Formula, Symmetry, Case, Theory, Remark, Result
h-boron nitride, P6_3/mmc, "vacancy on the nitrogen sublattice adjacent to substitutional carbon on the boron site (V(N)–C(B)), at the measured lattice, charge -2, atom: N with 2 B at 1.44 to 1.49 Å and 1 C at 1.85 Å, 1.3 Å from the defect", r²SCAN, -, N Bader charge q (ground state) -1.78 e; shift in the QTAIM atomic charge of N from its value in the defect-free crystal 0.44 e
iodine-doped In2O3 (Ia-3) containing 4.8×10²⁰ cm⁻³ of substitutional I_O (1.04% of that sublattice), -, "neutral dopants in a periodic supercell, undoped r2SCAN lattice parameters, without SOC", TASK on r2SCAN geometries, not checked against measurements, n/N_D 1
beta-Ga2O3, C2/m, "Ca on Ga's site next to Fe on Ga's site, in its lowest form at each charge", DD-r2SCAN, not checked against measurements, "ε(−/0) − E_v 1.62 eV; dε(0/-1)/dP, referenced to the VBM 21 meV/GPa; pressure derivative of the (0/-1) level depth below the conduction-band minimum 24 meV/GPa"
amorphous SiO2 with 4.1 OH/nm², -, "reaction O-H* + O-Fe(iPr-amd)* → (O)2Fe* + HiPr-amd (later ligand exchange; following O-H* + Fe(iPr-amd)2 → O-Fe(iPr-amd)* + HiPr-amd; the grafted Fe is bonded to one O of the surface; iPr-amd = N,N'-diisopropylacetamidinato), cell cross-section 1.45 nm² parallel to the surface", transition-state theory on HSE06-D3(BJ)//r2SCAN+rVV10, r2SCAN+rVV10 missed its lab check on barriers; a lower path may exist; may be largely strain; one patch of a glass that a learned potential made; the products lie above the transition state, log10(k/s⁻¹) at 100 °C 11.7; log10(k/s⁻¹) at 200 °C 11.9; log10(k/s⁻¹) at 300 °C 12.0; log10(k/s⁻¹) at 400 °C 12.1
"(La, V)-codoped t-Hf0.5Zr0.5O2 (P42/nmc) with dopants on 9.38% and 9.38% of cation sites, respectively", -, "cell and ions relaxed to zero stress, single Hf13Zr13La3V3O64 SQS cell", r2SCAN+rVV10, "not checked against measurements; the tetragonal cell is distorted, and is tetragonal only on average", average high-frequency dielectric constant ε_∞ 5.04
Pd at a Cu site of the [001] Σ5 (310) symmetric tilt grain boundary in θ-CuAl2, -, Γ = 1/0.91 atoms/nm², r²SCAN, not checked against measurements, "E_seg at the most stable segregation site, relative to a substitutional site in bulk CuAl2 (negative if bound) -0.06 eV"
diamond-cubic germanium, Fd-3m, "substitutional copper (Cu(Ge)), at the measured lattice, charge -1, spin 1, about C3v symmetry, nucleus: Ge with 4 Ge at 2.45 to 2.46 Å, 6.15 Å from the atom with the most spin, mean of 6 alike", HSE06, the ground state is unsure; probably depends on the cell's size; sensitive to the k-mesh; the isotropic part lacks core polarization, "principal HFCC A(⁷³Ge), smallest in magnitude -1.49 MHz; intermediate-magnitude principal value of the ⁷³Ge hyperfine tensor -1.60 MHz; principal ⁷³Ge HFCC of greatest magnitude -4.77 MHz"
one Ta atom on unsupported 1H-MoS2 monolayer at 6% biaxial tensile strain with a closest pair of S vacancies split between the two faces, -, "adsorption site, 79-atom periodic sheet", r2SCAN+rVV10, -, energy of the highest occupied state referenced to the atom-side vacuum level -5.59 eV; lowest unoccupied level relative to vacuum on the atom side -5.09 eV
low-density non-crystalline InGaZnO4 (mass density 5.53 g/cm³), -, "O atom (neighbours Ga at 1.83 Å (which has 4 O), Zn at 1.91 Å (4 O), Zn at 1.97 Å (4 O); 2.53 Å from the defect) at an O vacancy (charge 0; the missing O was bonded to 2 In and 2 Zn; nearest metals In at 1.6 Å, In at 1.9 Å, Zn at 2.4 Å, Zn at 3.1 Å and Ga at 3.6 Å), broadening = 1 eV, energy calibrated to expt. ZnO peak", LAK with a full core hole on r2SCAN geometries, such values missed their lab check; a learned potential made the glass, oxygen K-edge XAS onset (0.25 Mb cross-section threshold) 531.60 eV; intensity-weighted mean energy of the O K-edge absorption (528–548 eV) 538.22 eV; O K-edge XAS peak position (1st of 2 peaks) 534.5 eV; O K-edge NEXAFS peak energy (2nd peak out of 2) 543.8 eV
monoclinic zirconium(IV) oxide, P2_1/c, "substitutional yttrium on the zirconium site adjacent to substitutional hafnium on the zirconium site (Y(Zr)–Hf(Zr)), charge +1, spin 1, about C1 symmetry, nucleus: O with 2 Zr at 2.12 to 2.14 Å, 1 O at 2.26 Å and 1 Y at 2.26 Å, 2.65 Å from the atom with the most spin", r2SCAN on HSE06 geometries, -, C_Q(¹⁷O) -8.24 MHz; atomic spin population (Voronoi partitioning) 0.461 electrons
"GaAs(100)-(2×2), ending in As dimers with one H each", -, "etch step *AsH + HI(g) → I (on 2 Ga) + *AsH-H (HI splitting its H-I bond), 1.28 nm² cell", r2SCAN+rVV10, -, length of the newly formed As-H bond in the product 1.52 Å
gas-phase abstraction Ir(EtCp)(CO)2 + H → Ir(cyclo[C(CHCH3)CHCHCHCH])(CO)2 + H2, -, -, transition-state theory with Eckart tunneling on ωB97M-V//ωB97X-D3(BJ), not checked against measurements, high-pressure-limit log₁₀(reaction efficiency per collision) at 100 °C -5.7; high-pressure-limit log₁₀(reaction efficiency per collision) at 200 °C -5.1; high-pressure-limit log₁₀(reaction efficiency per collision) at 300 °C -4.6; high-pressure-limit log₁₀(reaction efficiency per collision) at 400 °C -4.3
a shorted capacitor of wurtzite ZnO (0001) between N-ended TiN(111) electrodes, -, "8 cation planes thick, rock-salt TiN strained to fit the film, single domain, planes counted from the interface that the polarization points away from", r2SCAN+rVV10, not checked against measurements; an electrode reconstructed; an interface reacted, PDOS of cation plane 1 at the Fermi level 0.0020 per eV per cation; PDOS of cation plane 2 at the Fermi level 0.00011 per eV per cation; PDOS of cation plane 3 at the Fermi level 2.6e-05 per eV per cation; PDOS of cation plane 4 at the Fermi level 1.7e-05 per eV per cation; PDOS of cation plane 5 at the Fermi level 4.6e-05 per eV per cation; PDOS of cation plane 6 at the Fermi level 0.00020 per eV per cation
the aqueous cleavage of the In-N bond of In(OH)F(H2O)-NHIn(OH)2(H2O) (a cluster model of InN) by H2O2 (keeping its O-O bond), -, "3 further explicit waters, etchant at 1 mol/L, a path on which the metal first binds the new group", ωB97M-V/C-PCM//B3LYP-D4, "this method missed its lab check; the change with temperature is unreliable; the metal has fewer neighbors than in many solids, so may react far more easily than its film; the metal may hold too few waters; ωB97M-V's barriers on metals are below measured ones; forms with a further bridge, which can be much lower, were left out", base-10 logarithm of the per-bond Eyring rate in s⁻¹ at 80 °C and an etchant concentration of 1 mol L⁻¹ 2.1
Zr(CH3O)(MeCp)(CH3) adsorbed on Si-terminated ZrSi2(021) (axes c < a < b), -, -, rev-vdW-DF2, this method missed its lab check, "ΔE_f [Zr(s), CH4(g), H2O(g), H2(g) reference] 3.64 eV"
"initially bare rutile SnO2(110), after adsorbing 3.1 H per nm²", -, 1.29 nm² cell, HSE06//r2SCAN+rVV10, "a rebuilt layer, which a real surface needn't reach; electrons probably enter the slab's conduction band, so it's sensitive to the cell and method; sensitive to the slab's thickness", "vacuum-level shift ΔE_vac from the unmodified surface, with the slab-interior potential as reference -1.74 eV"
gas-phase ligand-exchange reaction In(C2H5)(CH3)2 + Zn(C2H5)2 → In(C2H5)2(CH3) + Zn(C2H5)(CH3), -, -, PBE0-D3(BJ) on a saddle from the learned potential OrbMol-v2, not checked against measurements; DFT didn't confirm this saddle, E_el(TS) − ΣE_el(isolated reactants) for the singlet path -26.1 kJ mol⁻¹
a-In–Ga–Zn–O with cation ratio In:Ga:Zn = 2:1:3, -, "O atom (bonded to 2 In and 1 Ga; 3.91 Å from the defect) at interstitial H (charge -1; as a hydroxyl; nearest metals Zn at 2.3 Å, Zn at 2.4 Å, Zn at 2.5 Å, Zn at 2.6 Å and In at 2.8 Å)", HSE06 on r2SCAN geometries, "such values missed their lab check; a learned potential made the glass; metals trap two of the electrons, and in HSE06 such forms are almost never as stable as charge +1; includes a lasting rearrangement of the glass", ¹⁷O quadrupole coupling C_Q (eQV_zz/h) 4.69 MHz
gas-phase reaction InH2(SiH3) → InH(SiH3) + H, -, -, a collision-limit estimate on ωB97M(2)//PBE0-D3(BJ), not checked against measurements, common logarithm of an upper bound on the high-pressure-limit rate constant in s⁻¹ at 200 °C -16.1; common logarithm of an upper bound on the high-pressure-limit rate constant in s⁻¹ at 300 °C -10.4; common logarithm of an upper bound on the high-pressure-limit rate constant in s⁻¹ at 400 °C -6.4
a 4-atom Sb cluster on bare RuO2(110), -, "lowest form found, unreacted with the surface", r2SCAN+rVV10, this method missed its lab check; the slab's magnetism may be an artefact, "E_b = [n E_adatom/slab − E_cluster/slab − (n − 1) E_slab]/n 0.38 eV; ΔE for detaching one adatom to infinite separation on the surface 0.40 eV; cohesive energy per atom of the adsorbed cluster, including its bonding to the surface, vs. free atoms (positive = bound) 3.28 eV; energy required to break up into separate 2- and 2-atom clusters on the surface 0.07 eV"
NF3 on the GaN(0001) surface with 3/4 ML OH and 1/4 ML H2O on the top Ga atoms, -, "molecular adsorption, coverage 0.95 nm⁻²", rev-vdW-DF2//r2SCAN+rVV10, "not checked against measurements; the slab has an unscreened polarization field; the surface is metastable, as it has a lower form; at best metastable, as a reacted form is lower in r2SCAN+rVV10", adsorption energy (negative if bound) -0.16 eV
out-diffusion of boron at the stepped (211) surface of rhodium, -, "1.4 at./nm² of B, subsurface-to-surface migration between the most stable sites, starting depth up to 2.15 Å", RPBE + harmonic transition-state theory on rescaled rev-vdW-DF2 geometries and vibrations, not checked against measurements, common logarithm of the first-order rate constant (s⁻¹) at 200 °C 7.3; common logarithm of the first-order rate constant (s⁻¹) at 300 °C 8.4; common logarithm of the first-order rate constant (s⁻¹) at 400 °C 9.1
m-hafnium(IV) oxide, -, "copper at an interstitial site adjacent to substitutional calcium on the hafnium site (Cu(i)–Ca(Hf)), charge -1, atom: Cu with 4 O at 1.88 to 2.37 Å, 3 Hf at 2.63 to 2.84 Å and 1 Ca at 2.68 Å, part of the defect", HSE06 ΔSCF on r2SCAN geometries, "such values missed their lab check, which had only other elements", Cu 2p BE shift referenced to the copper-on-hafnium defect with charge -3 2.75 eV
interstitial O close to the a-Al2O3/(-201)-oriented β-Ga2O3 interface, -, "interface 1, depth 3.1 Å into a-Al2O3, CN(Al) = 2 and CN(O) = 1 for charge +2, CN(Al) = 3 for charge -2", HSE06, one site in one model; its depth differs with its charge; this method missed its lab check, "ε(+2/+1) − E_VBM(β-Ga2O3) 1.07 eV; transition level below conduction band of β-Ga2O3 (+2/+1) 3.12 eV; ε(+2/+1) − E_VBM, a-Al2O3 0.39 eV; (+2/+1) charge transition level below the CBM of amorphous Al2O3 5.04 eV; ε(+1/0) − E_VBM(β-Ga2O3) 2.18 eV; transition level below conduction band of β-Ga2O3 (+1/0) 2.02 eV"